Zn3CdSe2Te2 in Pm, -3.6% equibiaxial strain in (010), other strain components zero | DFT (r2SCAN) | lowest Γ-point phonon frequency excluding acoustic modes (imaginary reported as negative) 33.29 cm⁻¹
GaAgIrTi in F-43m | DFT (PBEsol) | lowest Γ-point phonon frequency excluding acoustic modes (imaginary reported as negative) 84.29 cm⁻¹
Sc2SiGeO7 in Cm | DFT (PBEsol) | lowest Γ-point phonon frequency excluding acoustic modes (imaginary reported as negative) 109.6 cm⁻¹ | ε∞ (isotropic average) 3.735 | directionally averaged long-wavelength refractive index 1.933
In2Ga2S3Se in R3m, -1% biaxial strain in the (0001) plane | r2SCAN+D3(BJ) | lowest Γ-point phonon frequency excluding acoustic modes (imaginary reported as negative) 20.42 cm⁻¹
MgAg2GeTe4 in I-42m, fixed K2MgGeTe4 cell | DFT (PBEsol) | lowest Γ-point phonon frequency excluding acoustic modes (imaginary reported as negative) -77.69 cm⁻¹
Pt2HfLaGe2 in P-3m1 | hybrid DFT (HSE06) | lowest Γ-point phonon frequency excluding acoustic modes (imaginary reported as negative) -68.76 cm⁻¹
Y3IrPd2Al3 in P-62m | DFT (PBEsol) | lowest Γ-point phonon frequency excluding acoustic modes (imaginary reported as negative) 89.24 cm⁻¹ | phonon-induced electrical resistivity parallel to the basal plane at room temperature 60.64 μΩ cm | c-axis electron-phonon resistivity at room temperature 22.19 μΩ cm | λ 0.365 | 300 K electron mean free path 4.822 nm
InCu4Lu in F-43m | PET-MAD-S 1.6 (machine-learned potential) | lowest Γ-point phonon frequency excluding acoustic modes (imaginary reported as negative) 121.9 cm⁻¹
MgCd2Zn2O5 in R3m | DFT (PBEsol) | lowest Γ-point phonon frequency excluding acoustic modes (imaginary reported as negative) 33.72 cm⁻¹ | isotropic average of the lattice thermal conductivity tensor at room temperature 11.51 W/mK | κL (⊥ c, 300 K) 15.05 W/mK | lattice thermal conductivity (κxx + κyy + κzz)/3 at room temperature with one isotope per element 12.09 W/mK
ZnCdMg2O4 in Cm | DFT (r2SCAN) | lowest Γ-point phonon frequency excluding acoustic modes (imaginary reported as negative) 74.32 cm⁻¹ | ε∞ (isotropic average) 3.649 | directionally averaged long-wavelength refractive index 1.910
Al3GaIn2As6 in P31m | DFT (r2SCAN) | lowest Γ-point phonon frequency excluding acoustic modes (imaginary reported as negative) 60.65 cm⁻¹
IrKS2 in R3m, uniaxial strain ∥ [0001]: +1.5% | hybrid DFT (HSE06) | lowest Γ-point phonon frequency excluding acoustic modes (imaginary reported as negative) 97.95 cm⁻¹
vacancy-ordered double perovskite Cs2ZrBr6 in Fm-3m | PBEsol+D3(BJ)-ATM | lowest Γ-point phonon frequency excluding acoustic modes (imaginary reported as negative) 36.54 cm⁻¹ | ε∞ (isotropic average) 3.986 | directionally averaged long-wavelength refractive index 1.996 | optical birefringence (extraordinary minus ordinary) 0.000
K2TiTeO6 in Fm-3m, on the lattice of K2HfTeO6 | DFT (r2SCAN) (remark: doubtful: two programs disagree under PBEsol) | lowest Γ-point phonon frequency excluding acoustic modes (imaginary reported as negative) 40.76 cm⁻¹
AlInSc2N4 in P3m1, at 12 GPa | DFT (PBEsol) | lowest Γ-point phonon frequency excluding acoustic modes (imaginary reported as negative) 136.0 cm⁻¹ | isotropic average of the lattice thermal conductivity tensor at room temperature 27.67 W/mK | κL (⊥ c, 300 K) 25.27 W/mK | c-axis κ_lat at room temperature 32.46 W/mK | lattice thermal conductivity (κxx + κyy + κzz)/3 at room temperature with one isotope per element 27.70 W/mK
GaCl2I in P-1, at 1 GPa | rVV10 | lowest Γ-point phonon frequency excluding acoustic modes (imaginary reported as negative) 37.72 cm⁻¹
SnCl3 in R-3 | optB88-vdW | lowest Γ-point phonon frequency excluding acoustic modes (imaginary reported as negative) 32.62 cm⁻¹
ZnBeSe2 in Pna21, at 3 GPa | DFT (PBEsol) | lowest Γ-point phonon frequency excluding acoustic modes (imaginary reported as negative) 63.28 cm⁻¹ | ε∞ (isotropic average) 6.709 | directionally averaged long-wavelength refractive index 2.590
Y3SiC in Pm-3m, fixed Sc3SiC cell | DFT (r2SCAN) | lowest Γ-point phonon frequency excluding acoustic modes (imaginary reported as negative) 139.5 cm⁻¹
BiSrAsO6 in P312, ε_biax = +2.4% in the (0001) plane | PET-OMAD-S (machine-learned potential) | lowest Γ-point phonon frequency excluding acoustic modes (imaginary reported as negative) 113.1 cm⁻¹
BaSr2TiSn2O9 in P3m1 | MACE-MPA-0 (machine-learned potential) | lowest Γ-point phonon frequency excluding acoustic modes (imaginary reported as negative) -102.4 cm⁻¹
ZnMoNb2 in P4/mmm | MACE-MPA-0 (machine-learned potential) | lowest Γ-point phonon frequency excluding acoustic modes (imaginary reported as negative) 97.76 cm⁻¹
LiLaSrSSe2 in Cmcm | DFT (PBEsol) | lowest Γ-point phonon frequency excluding acoustic modes (imaginary reported as negative) 49.58 cm⁻¹ | ε∞ (isotropic average) 6.345 | directionally averaged long-wavelength refractive index 2.519
SrPbCu2As2 in P-3m1, on the lattice of SrBaCu2As2 | hybrid DFT (HSE06) | lowest Γ-point phonon frequency excluding acoustic modes (imaginary reported as negative) 31.92 cm⁻¹